First-principles data

r²SCAN on r²SCAN+rVV10 geometries run on bare β-Si3N4(0001), C atom (bonded to 3 H and Si; one of 3 alike) of intact adsorbed SiHMe3, coverage 0.67 per nm² (remark: the surface is metastable, as it has a lower form; at best metastable, as a reacted form is lower) finished: ground-state partial charge on C from Bader analysis = -0.76 e, QTAIM charge of C in the presence of the core hole, including the hole's charge = -1.42 e, Bader electrons gained by the adsorbate upon core-hole creation (overestimates the charge transfer) = 0.11, range (max − min) of C 1s shifts over like atoms in the initial-state approximation = 0.21 eV
r²SCAN on r²SCAN+rVV10 geometries run on pristine MgO (100) facet, C atom (bonded to O and Mo; one of 5 alike) of intact adsorbed Mo(CO)6, surface coverage 0.71 nm⁻² (remark: a bond of the surface opens) finished: ground-state partial charge on C from Bader analysis = 0.79 e, range (max − min) of C 1s shifts over like atoms in the initial-state approximation = 0.35 eV
r²SCAN on r²SCAN+rVV10 geometries run on adsorbate-free Mo(110), C atom (bonded to O and 2 C; one of 2 alike) of intact adsorbed Ru(acac)3, surface coverage 0.65 nm⁻² (remark: partly dissociated, with a bond stretched by over 18%; at best metastable, as a reacted form is lower; a charge-transfer final state, so the main line may lie higher) finished: QTAIM charge of C in the presence of the core hole, including the hole's charge = -0.42 e, Bader electrons gained by the adsorbate upon core-hole creation (overestimates the charge transfer) = 0.99
r²SCAN on r²SCAN+rVV10 geometries run on pristine CoSi2(111) terminated by a complete Si–Co–Si triple layer, C atom (bonded to H and 2 C; one of 4 alike) of intact adsorbed benzotriazole, surface coverage 0.91 nm⁻² finished: ground-state partial charge on C from Bader analysis = -0.03 e, QTAIM charge of C in the presence of the core hole, including the hole's charge = -1.23 e, Bader electrons gained by the adsorbate upon core-hole creation (overestimates the charge transfer) = 0.89, range (max − min) of C 1s shifts over like atoms in the initial-state approximation = 0.28 eV
r²SCAN on r²SCAN+rVV10 geometries run on α-Al2O3 (0001) (hydroxylated, bridging OH: 15.3 nm⁻²), C atom (in C10H14IrO4; bonded to H and 2 C; C-C 1.40 to 1.42 Å) of the adsorbed product of the step O-H* + Ir(acac)3 → O-Ir(acac)2* + Hacac, surface coverage 0.73 nm⁻² (remark: the product may have lower forms) finished: ground-state partial charge on C from Bader analysis = -0.03 e, QTAIM charge of C in the presence of the core hole, including the hole's charge = -1.27 e, Bader electrons gained by the adsorbate upon core-hole creation (overestimates the charge transfer) = 0.16
r²SCAN on r²SCAN+rVV10 geometries run on bare anatase TiO2(101), C atom (bonded to 3 H and C; one of 3 alike) of intact adsorbed GaEt3, coverage 0.86 per nm² finished: ground-state partial charge on C from Bader analysis = -0.01 e, QTAIM charge of C in the presence of the core hole, including the hole's charge = -1.11 e, Bader electrons gained by the adsorbate upon core-hole creation (overestimates the charge transfer) = 0.11, range (max − min) of C 1s shifts over like atoms in the initial-state approximation = 0.38 eV
r²SCAN on r²SCAN+rVV10 geometries run on pristine TiN (100) facet, C atom (in C2H5; bonded to 3 H and C) of the adsorbed product of the step AlEt3 → AlEt2* + Et*, surface coverage 0.86 nm⁻² (remark: the product may have lower forms) finished: ground-state partial charge on C from Bader analysis = -0.01 e, QTAIM charge of C in the presence of the core hole, including the hole's charge = -1.09 e, Bader electrons gained by the adsorbate upon core-hole creation (overestimates the charge transfer) = 0.51
r²SCAN on r²SCAN+rVV10 geometries run on La2O3(0001) (hexagonal, hydroxylated, 10.0 OH/nm²), C atom (bonded to 3 H and O) of intact adsorbed MeOH, surface coverage 0.83 nm⁻² (remark: one of several forms of this termination; the surface is metastable, as it has a lower form; a bond of the surface opens; a little less sure, as it converged slowly) finished: QTAIM charge of C in the presence of the core hole, including the hole's charge = -0.60 e, Bader electrons gained by the adsorbate upon core-hole creation (overestimates the charge transfer) = 0.14
r²SCAN on r²SCAN+rVV10 geometries run on ZrO2(-111) (monoclinic, clean surface), C atom (bonded to 2 F and C, and to O of the surface) of intact adsorbed hexafluorobutadiene, surface coverage 0.75 nm⁻² (remark: at best metastable, as a reacted form is lower) finished: ground-state partial charge on C from Bader analysis = 1.74 e, QTAIM charge of C in the presence of the core hole, including the hole's charge = 0.67 e, Bader electrons gained by the adsorbate upon core-hole creation (overestimates the charge transfer) = 0.82
r²SCAN on r²SCAN+rVV10 geometries run on (0001) face of ruthenium with 25% of its hcp hollows filled by oxygen in a 2×2 superstructure, C atom (in a molecule with no bond to the surface; bonded to 3 H and Si; 1.5 Å above the adsorbate-free surface's top heavy atom) of intact adsorbed SiMe3(OMe), surface coverage 0.99 nm⁻² finished: ground-state partial charge on C from Bader analysis = -0.73 e, QTAIM charge of C in the presence of the core hole, including the hole's charge = -1.46 e, Bader electrons gained by the adsorbate upon core-hole creation (overestimates the charge transfer) = 0.34
r²SCAN on r²SCAN+rVV10 geometries run on hydroxylated (-111) surface of monoclinic HfO2 with 2.3 terminal and 2.3 bridging OH groups per nm², C atom (bonded to 3 H and B, and to Hf of the surface) of intact adsorbed BMe3, surface coverage 0.76 nm⁻² finished: ground-state partial charge on C from Bader analysis = -0.49 e, QTAIM charge of C in the presence of the core hole, including the hole's charge = -1.32 e, Bader electrons gained by the adsorbate upon core-hole creation (overestimates the charge transfer) = 0.13
r²SCAN on r²SCAN+rVV10 geometries run on (101)-oriented α-cristobalite SiO2 with 4.9 × 10¹⁴ surface OCH3 groups/cm², surface C atom (bonded to 3 H, and to Cl of the adsorbate; 0.4 Å above the adsorbate-free surface's top heavy atom) beside reacted BCl3 (split into BCl2 (on O) and CH3Cl (with CH3 from the slab, with no bond to the surface)), surface coverage 0.61 nm⁻² (remark: other products may be lower) finished: ground-state partial charge on C from Bader analysis = 0.13 e, QTAIM charge of C in the presence of the core hole, including the hole's charge = -0.88 e